Computed values

## cubic IrMnSiTi (F-43m, No. 216), T/K = 300
r2SCAN results
frequency below which heat is carried (50%): 93 cm-1
frequency below which heat is carried (90%): 284 cm-1

## tetragonal Ge3Ta5 (I4/mcm, No. 140), T/K = 600
r2SCAN results
frequency below which heat is carried (50%): 67 cm-1
frequency below which heat is carried (90%): 186 cm-1

## hexagonal Hf2N2Se (P6_3/mmc, No. 194), T/K = 300
r2SCAN results
frequency below which heat is carried (50%): 97 cm-1
frequency below which heat is carried (90%): 172 cm-1

## Y2Te4O11 (C2/c), at 600 K
r2SCAN results
frequency below which heat is carried (50%): 44 cm-1
frequency below which heat is carried (90%): 181 cm-1

## tetragonal Pt8Ti (I4/mmm, No. 139), T/K = 300
r2SCAN results
frequency below which heat is carried (50%): 68 cm-1
frequency below which heat is carried (90%): 129 cm-1

## rhombohedral O6RuY3 (R-3, No. 148), T/K = 300
r2SCAN results
frequency below which heat is carried (50%): 62 cm-1
frequency below which heat is carried (90%): 171 cm-1

## hexagonal cadmium oxide (CdO) (P6_3/mmc, No. 194), T/K = 300
r2SCAN results
frequency below which heat is carried (50%): 50 cm-1
frequency below which heat is carried (90%): 120 cm-1

## rhombohedral AlF6Ga (R-3, No. 148), T/K = 600
r2SCAN results
frequency below which heat is carried (50%): 98 cm-1
frequency below which heat is carried (90%): 311 cm-1

## PbO2 (C2/m), at 600 K
r2SCAN results
frequency below which heat is carried (50%): 50 cm-1
frequency below which heat is carried (90%): 170 cm-1

## rhombohedral AlCr3Se8Zn2 (R-3m, No. 166), T/K = 600
r2SCAN results
frequency below which heat is carried (50%): 50 cm-1
frequency below which heat is carried (90%): 118 cm-1

## KHoP4O12 (C2/c), at 300 K
r2SCAN results
frequency below which heat is carried (50%): 59 cm-1
frequency below which heat is carried (90%): 449 cm-1

## SrTcO3 (Pnma), at 600 K
r2SCAN results
frequency below which heat is carried (50%): 88 cm-1
frequency below which heat is carried (90%): 581 cm-1

## tetragonal Co2N4Sr5 (P4/ncc, No. 130), T/K = 300
r2SCAN results
frequency below which heat is carried (50%): 41 cm-1
frequency below which heat is carried (90%): 90 cm-1

## NiSb2O6 (P42/mnm), at 300 K
r²SCAN+U results
frequency below which heat is carried (50%): 94 cm-1
frequency below which heat is carried (90%): 199 cm-1

## orthorhombic AlGaO3 (Pna2_1, No. 33), T/K = 600
r2SCAN results
frequency below which heat is carried (50%): 82 cm-1
frequency below which heat is carried (90%): 463 cm-1

## hexagonal terbium indate (P6_3cm, No. 185), T/K = 600
r2SCAN results
frequency below which heat is carried (50%): 50 cm-1
frequency below which heat is carried (90%): 121 cm-1

## monoclinic Co2O8Te3 (C2/c, No. 15), T/K = 300
r²SCAN+U results
frequency below which heat is carried (50%): 42 cm-1
frequency below which heat is carried (90%): 181 cm-1

## orthorhombic Hg2MgS3 (Cmc2_1, No. 36), T/K = 300
r²SCAN+rVV10 results
frequency below which heat is carried (50%): 20 cm-1
frequency below which heat is carried (90%): 122 cm-1

## monoclinic N3ScW (P2_1/m, No. 11), T/K = 300
r2SCAN results
frequency below which heat is carried (50%): 69 cm-1
frequency below which heat is carried (90%): 225 cm-1

## rhombohedral B2K2O6Zr (R-3m, No. 166), T/K = 300
r2SCAN results
frequency below which heat is carried (50%): 76 cm-1
frequency below which heat is carried (90%): 216 cm-1

## monoclinic B8CuDy2O16 (P2_1/c, No. 14), T/K = 300
r2SCAN results
frequency below which heat is carried (50%): 72 cm-1
frequency below which heat is carried (90%): 352 cm-1

## rhombohedral InS6Sc3 (R3, No. 146), T/K = 300
r2SCAN results
frequency below which heat is carried (50%): 45 cm-1
frequency below which heat is carried (90%): 153 cm-1

## MnAlCr2Se6 (R3), at 300 K
r2SCAN results
frequency below which heat is carried (50%): 55 cm-1
frequency below which heat is carried (90%): 111 cm-1

## orthorhombic BaP (Pbca, No. 61), T/K = 300
r²SCAN+rVV10 results
frequency below which heat is carried (50%): 38 cm-1
frequency below which heat is carried (90%): 75 cm-1